Calculated properties

La<sub>3</sub>Cu<sub>3</sub>Ga (Cmcm, #63); r2SCAN; states at the Fermi level per eV per atom of its element (La 5d): 1.17; states at the Fermi level per eV per atom of its element (La 4f): 0.13; states at the Fermi level per eV per atom of its element (Cu 3d): 0.099; states at the Fermi level per eV per atom of its element (Ga 4s): 0.045; states at the Fermi level per eV per atom of its element (Ga 4p): 0.68
Sc<sub>6</sub>Ge<sub>2</sub>AsTe<sub>3</sub> (C2/m, #12); r2SCAN; states at the Fermi level per eV per atom of its element (Te 5p): 0.047
AgMn<sub>3</sub>O<sub>8</sub> (C2/m, #12); r2SCAN+U; states at the Fermi level per eV per atom of its element (Ag 4d): 0.30; states at the Fermi level per eV per atom of its element (Mn 3d): 0.16; states at the Fermi level per eV per atom of its element (O 2p): 0.13
YSc<sub>2</sub>MgN (P4/mmm, #123); r2SCAN; states at the Fermi level per eV per atom of its element (Y 4d): 1.07; states at the Fermi level per eV per atom of its element (Sc 3d): 1.06; states at the Fermi level per eV per atom of its element (N 2p): 0.023
Ba<sub>2</sub>Ag<sub>3</sub>InGe<sub>4</sub> (P-4m2, #115); r2SCAN; states at the Fermi level per eV per atom of its element (Ba 5d): 0.33; states at the Fermi level per eV per atom of its element (Ag 4d): 0.094; states at the Fermi level per eV per atom of its element (In 5s): 0.036; states at the Fermi level per eV per atom of its element (In 5p): 0.11; states at the Fermi level per eV per atom of its element (Ge 4s): 0.030; states at the Fermi level per eV per atom of its element (Ge 4p): 0.52
AgAl<sub>2</sub> (Pmmn, #59); r2SCAN; states at the Fermi level per eV per atom of its element (Ag 4d): 0.048; states at the Fermi level per eV per atom of its element (Al 3p): 0.23
Sr<sub>2</sub>MnCu<sub>3</sub>Ge<sub>4</sub> (P-4m2, #115); r2SCAN; states at the Fermi level per eV per atom of its element (Sr 4d): 0.26; states at the Fermi level per eV per atom of its element (Mn 3d): 0.27; states at the Fermi level per eV per atom of its element (Cu 3d): 0.13; states at the Fermi level per eV per atom of its element (Ge 4s): 0.046; states at the Fermi level per eV per atom of its element (Ge 4p): 0.41
La<sub>3</sub>Mg<sub>2</sub>Zn (Cmmm, #65); r2SCAN; states at the Fermi level per eV per atom of its element (La 5d): 1.57; states at the Fermi level per eV per atom of its element (La 4f): 0.13; states at the Fermi level per eV per atom of its element (Zn 3d): 0.022
YRh<sub>4</sub>Ge<sub>2</sub> (Pnma, #62); r2SCAN; states at the Fermi level per eV per atom of its element (Y 4d): 0.21; states at the Fermi level per eV per atom of its element (Rh 4d): 0.47; states at the Fermi level per eV per atom of its element (Ge 4s): 0.019; states at the Fermi level per eV per atom of its element (Ge 4p): 0.15
CrAu<sub>8</sub>Ga<sub>2</sub> (C2/m, #12); r2SCAN; states at the Fermi level per eV per atom of its element (Cr 3d): 0.55; states at the Fermi level per eV per atom of its element (Au 5d): 0.076; states at the Fermi level per eV per atom of its element (Ga 4s): 0.13; states at the Fermi level per eV per atom of its element (Ga 4p): 0.30
YSc<sub>2</sub>As (Cmcm, #63); r2SCAN; states at the Fermi level per eV per atom of its element (Y 4d): 0.64; states at the Fermi level per eV per atom of its element (Sc 3d): 1.02; states at the Fermi level per eV per atom of its element (As 4s): 0.008; states at the Fermi level per eV per atom of its element (As 4p): 0.076
Mn<sub>4</sub>Co<sub>8</sub>GaSi<sub>3</sub> (R-3m, #166); r2SCAN; states at the Fermi level per eV per atom of its element (Mn 3d): 0.45; states at the Fermi level per eV per atom of its element (Co 3d): 0.36; states at the Fermi level per eV per atom of its element (Ga 4s): 0.018; states at the Fermi level per eV per atom of its element (Ga 4p): 0.14; states at the Fermi level per eV per atom of its element (Si 3p): 0.15
Cu3Pt3Se8 (R-3m); r2SCAN; states at the Fermi level per eV per atom of its element (Cu 3d): 0.44; states at the Fermi level per eV per atom of its element (Pt 5d): 0.049; states at the Fermi level per eV per atom of its element (Se 4p): 0.28
FeRh<sub>5</sub> (Cmmm, #65); r2SCAN; states at the Fermi level per eV per atom of its element (Fe 3d): 0.52; states at the Fermi level per eV per atom of its element (Rh 4d): 1.04
Y<sub>3</sub>Mg<sub>3</sub>PdAu<sub>2</sub> (P-62m, #189); r2SCAN; states at the Fermi level per eV per atom of its element (Y 4d): 1.33; states at the Fermi level per eV per atom of its element (Pd 4d): 0.16; states at the Fermi level per eV per atom of its element (Au 5d): 0.067
NiCu (P4/nmm, #129); r2SCAN; states at the Fermi level per eV per atom of its element (Ni 3d): 1.02; states at the Fermi level per eV per atom of its element (Cu 3d): 0.12
CrPd<sub>6</sub>Au (P4/mmm, #123); r2SCAN; states at the Fermi level per eV per atom of its element (Cr 3d): 1.30; states at the Fermi level per eV per atom of its element (Pd 4d): 1.28; states at the Fermi level per eV per atom of its element (Au 5d): 0.28
Tm<sub>2</sub>Co<sub>3</sub>Si<sub>5</sub> (C2/c, #15); r2SCAN; states at the Fermi level per eV per atom of its element (Tm 5d): 0.35; states at the Fermi level per eV per atom of its element (Co 3d): 0.61; states at the Fermi level per eV per atom of its element (Si 3p): 0.17
V<sub>5</sub>Mo<sub>4</sub>Au (P4/mmm, #123); r2SCAN; states at the Fermi level per eV per atom of its element (V 3d): 0.72; states at the Fermi level per eV per atom of its element (Mo 4d): 0.38; states at the Fermi level per eV per atom of its element (Au 5d): 0.14
SrPd2Bi3 (C2/m); r2SCAN+rVV10; states at the Fermi level per eV per atom of its element (Sr 4d): 0.34; states at the Fermi level per eV per atom of its element (Pd 4d): 0.21; states at the Fermi level per eV per atom of its element (Bi 6s): 0.040; states at the Fermi level per eV per atom of its element (Bi 6p): 0.46
Cu<sub>6</sub>FeGeSe<sub>8</sub> (F-43m, #216); r2SCAN; states at the Fermi level per eV per atom of its element (Cu 3d): 0.62; states at the Fermi level per eV per atom of its element (Fe 3d): 0.50; states at the Fermi level per eV per atom of its element (Ge 4s): 0.009; states at the Fermi level per eV per atom of its element (Ge 4p): 0.030; states at the Fermi level per eV per atom of its element (Se 4p): 0.72
Ta<sub>6</sub>CrRh (I4/mmm, #139); r2SCAN; states at the Fermi level per eV per atom of its element (Ta 5d): 0.48; states at the Fermi level per eV per atom of its element (Cr 3d): 0.66; states at the Fermi level per eV per atom of its element (Rh 4d): 0.43
Sr<sub>4</sub>PdBi<sub>8</sub> (Pmm2, #25); r2SCAN+rVV10; states at the Fermi level per eV per atom of its element (Sr 4d): 0.19; states at the Fermi level per eV per atom of its element (Pd 4d): 0.26; states at the Fermi level per eV per atom of its element (Bi 6s): 0.029; states at the Fermi level per eV per atom of its element (Bi 6p): 0.38
Y<sub>4</sub>SnAsTe<sub>2</sub> (P2/m, #10); r2SCAN+rVV10; states at the Fermi level per eV per atom of its element (Te 5p): 0.058
Ba<sub>2</sub>SrSnO (Imma, #74); r2SCAN+rVV10; states at the Fermi level per eV per atom of its element (Ba 5d): 0.020; states at the Fermi level per eV per atom of its element (Sr 4d): 0.011; states at the Fermi level per eV per atom of its element (Sn 5s): 0.00; states at the Fermi level per eV per atom of its element (Sn 5p): 0.022; states at the Fermi level per eV per atom of its element (O 2p): 0.00
Ni<sub>5</sub>Ir (Amm2, #38); r2SCAN; states at the Fermi level per eV per atom of its element (Ni 3d): 1.24; states at the Fermi level per eV per atom of its element (Ir 5d): 0.93
CaLaPd<sub>4</sub>In<sub>2</sub> (P-6m2, #187); r2SCAN; states at the Fermi level per eV per atom of its element (Ca 3d): 0.30; states at the Fermi level per eV per atom of its element (La 5d): 0.81; states at the Fermi level per eV per atom of its element (La 4f): 0.068; states at the Fermi level per eV per atom of its element (Pd 4d): 0.18; states at the Fermi level per eV per atom of its element (In 5s): 0.056; states at the Fermi level per eV per atom of its element (In 5p): 0.69
Sr<sub>2</sub>Pd<sub>3</sub>Zn<sub>4</sub>Al (P-4m2, #115); r2SCAN; states at the Fermi level per eV per atom of its element (Sr 4d): 0.43; states at the Fermi level per eV per atom of its element (Pd 4d): 0.17; states at the Fermi level per eV per atom of its element (Zn 3d): 0.010; states at the Fermi level per eV per atom of its element (Al 3p): 0.95
WMoMn2P4 (P-6m2); r2SCAN; states at the Fermi level per eV per atom of its element (W 5d): 0.48; states at the Fermi level per eV per atom of its element (Mo 4d): 0.51; states at the Fermi level per eV per atom of its element (Mn 3d): 0.85; states at the Fermi level per eV per atom of its element (P 3p): 0.11
La<sub>5</sub>Ir<sub>3</sub>In<sub>2</sub> (I2<sub>1</sub>3, #199); r2SCAN; states at the Fermi level per eV per atom of its element (La 5d): 1.13; states at the Fermi level per eV per atom of its element (La 4f): 0.14; states at the Fermi level per eV per atom of its element (Ir 5d): 0.44; states at the Fermi level per eV per atom of its element (In 5s): 0.042; states at the Fermi level per eV per atom of its element (In 5p): 0.89
La<sub>2</sub>MnAgAs<sub>2</sub>O<sub>2</sub> (P-4m2, #115); r2SCAN; states at the Fermi level per eV per atom of its element (O 2p): 0.034
HfRhPdAu (Pmmm, #47); r2SCAN; states at the Fermi level per eV per atom of its element (Hf 5d): 0.13; states at the Fermi level per eV per atom of its element (Rh 4d): 0.035; states at the Fermi level per eV per atom of its element (Pd 4d): 0.076; states at the Fermi level per eV per atom of its element (Au 5d): 0.027